DFT results

Compound  Symmetry  Method  Mean atomic volume [Å^3/atom]
Cu26Y  Fm-3m, cubic  PBEsol  11.9